DFT results

Formula & Symmetry & System & Functional & Remark & N↑ − N↓ in the atom's Voronoi cell [electrons] \\
\hline
alpha-quartz SiO$_2$ & P3$_2$21 & nearest-neighbor S$_{\mathrm{O}}$–V$_{\mathrm{O}}$ pair, charge -1, spin 1/2, about C1 symmetry, nucleus: Si with 3 O at 1.66 to 1.68 Å and 1 Si at 2.37 Å, 2.37 Å from the atom with the most spin & DD-PBE0 on HSE06 geometries & a lower, rearranged state exists & 0.325 \\
zincblende InP & - & nearest-neighbor Sn$_{\mathrm{In}}$–V$_{\mathrm{P}}$ pair, charge +1, spin 1/2, about Cs symmetry, nucleus: P with 4 In at 2.55 to 2.58 Å, 2.55 Å from the atom with the most spin, mean of 2 alike & r2SCAN on HSE06 geometries & this charge is never the stable one & 0.054 \\
zincblende GaP & F-43m & Sn$_{\mathrm{P}}$, charge +1, spin 1, about C3v symmetry, nucleus: P with 4 Ga at 2.35 to 2.36 Å, 7.72 Å from the atom with the most spin, mean of 6 alike & DD-PBE0 on HSE06 geometries & the ground state is unsure & 0.023 \\
monoclinic HfO$_2$ & - & nearest-neighbor Zr$_{\mathrm{Hf}}$–Zr$_{\mathrm{Hf}}$ pair, charge -1, spin 1/2, about C1 symmetry, nucleus: Zr with 7 O at 2.09 to 2.30 Å, part of the defect and with the most spin & DD-PBE0 on HSE06 geometries & - & 0.315 \\
diamond-cubic Ge & - & nearest-neighbor Ga$_{\mathrm{Ge}}$–S$_{\mathrm{Ge}}$ pair, at the measured lattice, charge 0, spin 1/2, about C3v symmetry, nucleus: Ge with 4 Ge at 2.45 to 2.46 Å, 2.45 Å from the atom with the most spin, mean of 6 alike & r2SCAN on HSE06 geometries & the cell is far too small for this state; sensitive to the k-mesh & 0.014 \\
4H-SiC & - & nearest-neighbor Al$_{\mathrm{Si}}$–C$_{\mathrm{Si}}$ pair, 4H polytype, charge 0, spin 1/2, on the quasi-cubic site of Si and the quasi-cubic site of Si, about C1 symmetry, nucleus: C with 4 Si at 1.88 to 1.90 Å, 2.99 Å from the atom with the most spin & r2SCAN on HSE06 geometries & - & 0.074 \\
diamond cubic Si & Fd-3m & Se on Si's site next to interstitial Cl, charge 0, spin 1/2, about Cs symmetry, nucleus: Si with 4 Si at 2.35 to 2.37 Å, 5.82 Å from the atom with the most spin, mean of 2 alike & r2SCAN on HSE06 geometries & probably depends on the cell's size; sensitive to the k-mesh & 0.007 \\
hexagonal La2O3 & P-3m1 & Fe on La's site, charge +2, spin 7/2, about Cs symmetry, nucleus: Fe with 4 O at 1.91 Å, part of the defect and with the most spin & DD-PBE0 on HSE06 geometries & - & 4.172 \\